Computed values

With r2SCAN+D3(BJ)-ATM, we obtain for ScCd$_2$BiO$_6$ (R3) (at the lattice parameters of ScZn$_2$BiO$_6$) a frequency of the lowest Γ-point optical mode (negative values denote imaginary frequencies) of 100.7 cm^-1, an average high-frequency dielectric constant of 4.686, a polarization-averaged long-wavelength refractive index of 2.165 and a signed birefringence (n$_ε$ − n$_ω$) of -0.029. With MACE-MPA-0+D3(BJ) (machine-learned potential), we obtain for Sr$_2$Sc$_2$O$_2$S$_3$ (C2/m) a polycrystalline shear modulus in the Voigt-Reuss-Hill approximation of 38.39 GPa, a polycrystalline Young's modulus (Hill) of 96.14 GPa, a Poisson's ratio ν$_H$ in the Hill approximation of 0.252, a longitudinal wave velocity of the polycrystalline aggregate of 5.511 km s⁻¹, a polycrystalline transverse sound velocity of 3.173 km s⁻¹ and an elastic Debye temperature θ$_D$ of 392.9 K. With PBEsol+D3(BJ), we obtain for Al$_3$PSb$_2$ (I$\bar{4}$m2) (under biaxial strain of -4.5% in the (001) plane, other dimensions fixed) a calculated minimum direct band gap of 0.669 eV. With MN15, we obtain for KSr$_2$O$_6$I (R$\bar{3}$) a calculated minimum direct band gap of 6.886 eV. With r2SCAN, we obtain for CuSn$_2$GaO$_4$ (C2/m) an enthalpy of formation of -1.4 eV per atom. With r2SCAN, we obtain for In$_2$Ga$_2$Sb$_3$As (C2) a mass per unit volume of 5.570 g/cc, a mean nearest-neighbour distance of 2.598 angstrom, a length of lattice vector a of 13.83 angstrom, a unit-cell parameter b of 6.244 angstrom, a lattice parameter c of 6.241 angstrom and a lattice angle β of the conventional cell of 116.5 degrees. Calculations on CsRbCaCl$_2$Br$_2$ (I4mm) with PBEsol yield a calculated energy gap of 4.6 eV. Calculations on Sr$_2$Cu$_2$CdO$_2$Se$_2$ (I4/mmm) with PBEsol yield a frequency of the lowest Γ-point optical mode (negative values denote imaginary frequencies) of -45.25 cm^-1.